Computed values

[r2SCAN+rVV10] one Sr atom on free-standing pristine hexagonal bilayer SiO2, where it lands: Bader effective charge of Sr, positive for electron loss = 0.91 e, Hirshfeld-partitioned spin magnetization on Sr = 0.34 μB, net spin moment = 0 μB, shortest strontium–oxygen distance = 2.73 angstrom, shortest strontium–silicon distance = 3.42 angstrom
[r2SCAN+rVV10] one Sr atom on free-standing graphene with a trivacancy, where it lands: Bader effective charge of Sr, positive for electron loss = 1.50 e, Hirshfeld-partitioned spin magnetization on Sr = 0.00 μB, net spin moment = 0 μB, shortest strontium–carbon distance = 2.40 angstrom
[r2SCAN+rVV10] one strontium atom on an unsupported 1T-SnS2 monolayer with two sulfur vacancies, one on each side, at the closest possible distance, relaxed adsorption geometry: Bader effective charge of Sr, positive for electron loss = 1.56 e, Hirshfeld-partitioned spin magnetization on Sr = 0.00 μB, net spin moment = 0 μB, shortest strontium–sulfur distance = 2.75 angstrom
[r2SCAN+rVV10] one Sr atom on free-standing pristine monolayer 1T-TiS2, where it lands: Bader effective charge of Sr, positive for electron loss = 1.57 e, shortest strontium–sulfur distance = 2.73 angstrom